DFT results

Within ωB97X-D3(BJ), the vapor-phase conversion of MoF5 and SiH2Cl2 into MoHF4 and SiHCl2F by exchange of ligands is found to have a Mo–F bond distance (reacting bond, first reactant) of 1.81 Å, a Mayer bond order of the reacting Mo-F bond in the first reactant of 0.96, a Hirshfeld charge of Mo in the first reactant of 1.08 e, an internuclear distance of the reacting Si–H bond in the second reactant of 1.47 Å, a MBO(Si–H) for the reacting bond in the second reactant of 0.94 and a Hirshfeld charge of the silicon atom in the second reactant of 0.35 e. Within ωB97X-D3(BJ), the gas-phase ligand-exchange TS for MoOF4 + SiCl4 → MoOClF3 + SiCl3F (singlet reaction channel) is found to have a length of the Mo-F bond being cleaved of 2.01 Å, a Mayer bond order of the breaking Mo–F bond of 0.48, a length of the Si-Cl bond being cleaved of 2.14 Å, a Mayer bond order of the breaking Si–Cl bond of 0.87, a Mo-Cl distance (forming bond) of 2.60 Å and a Mo–Cl Mayer bond order (forming bond) of 0.52.